formula  system  method  remark  result
cleavage of the Si–Si bond in the Si cluster model SiHF2-SiH3 by aqueous NH2O⁻  3 extra explicit H2O, [etchant] = 1 M, associative pathway  ωB97M-V/C-PCM//B3LYP-D4  this method missed its lab check  Gibbs energy change from the separated reactants to the first intermediate (adduct) at 25 °C -66.6 kJ/mol; relative Gibbs energy of the adduct INT2 (25 °C, separated reactants as zero) -24.6 kJ/mol; G_rel of the 3rd intermediate (adduct, T = 25 °C, zero at isolated reactants) -42.6 kJ/mol; Gibbs energy of the fourth transition state relative to the separated reactants (Si-Si breaks, 25 °C) -32.4 kJ/mol; Gibbs energy of I4 with respect to the separated reactants at 25 °C, broken-bond species with a new group on the centre -70.7 kJ/mol; Gibbs free energy of TS5 (H transfer) relative to the separated reactants at 25 °C -66.5 kJ/mol
Si-O scission by HF with H3PO4 (aqueous, SiO2 modeled as the cluster SiF3-OSiH3)  3 extra explicit H2O, [preassociated etchant] = 1 M, associative mechanism  PBE0-D3(BJ)/SMD//B3LYP-D4  this method missed its lab check  Gibbs energy change from the separated reactants to the first intermediate (adduct) at 25 °C -0.6 kJ/mol